hydroxylated α-cristobalite SiO2(101) with 4.9 single silanols per nm², reaction O-WCl4* + BEt3 → O-WEtCl3* + BEt2Cl (ligand swap with a co-reactant; following O-H* + WCl5 → O-WCl4* + HCl; the grafted W is bonded to one O and one OH of the surface), in-plane supercell area 1.63 nm² by r2SCAN+rVV10 (remark: the reference surface relaxed to a lower form) -> d_W-C (new bond, final state) 2.10 angstrom